Ag2CdBr4 [Cmmm] / r2SCAN+rVV10 / mean atomic volume 26 Å³/atom
La2 Se4 Sr1 [I-42d, no. 122] / G0W0@r2SCAN (with r2SCAN's spin-orbit coupling added) / calculated direct QP gap (G₀W₀+SOC) 3.08 eV / calculated ΔE_g (direct minus fundamental, SOC-corrected G0W0) 0.00 eV
CaNiH3 [Pm-3m] / r2SCAN / formation enthalpy -0.5 eV/atom
Nb2VC2 [R-3m], double counting: fixed, bands: r2scan, kelvin: 600 / r2SCAN+DMFT at 600 K with a fixed double counting, paramagnetic / DMFT spectral gap in the paramagnetic state 0.0 eV / DMFT mass enhancement 1.12 / γ per formula unit (DMFT) 5.1 mJ/(mol K²) / largest screened local moment along one axis from paramagnetic DMFT 0.08 μB / highest DMFT-calculated instantaneous local moment along the quantization axis 1.73 μB